First-principles data

Ru in No. 194, ordered alloy with osmium at a site fraction x = 1/16 on the ruthenium sublattice, neutral Ru15Os cell of symmetry P-6m2, in tension along [0001], other stresses relaxed
functional: r²SCAN
interatomic distance for the most elongated Ru–Ru neighbor pair under 10% tensile strain: 2.859 angstrom
interatomic distance for the most elongated Ru–Ru neighbor pair under 10.4% tensile strain: 2.895 angstrom
interatomic distance for the most elongated Ru–Ru neighbor pair under 10.9% tensile strain: 2.935 angstrom
interatomic distance for the most elongated Ru–Ru neighbor pair under 12.5% tensile strain: 3.025 angstrom
interatomic distance for the most elongated Ru–Ru neighbor pair under 15% tensile strain: 3.131 angstrom